{"compound": "SnCdS2", "space_group": "No. 166", "method": "PET-OMat-S (machine-learned potential)", "ΔEf [eV/atom]": -0.45}
{"compound": "LuNbC2", "space_group": "R-3m", "method": "GGA-PBEsol", "V/N [Å³ per atom]": 12.3}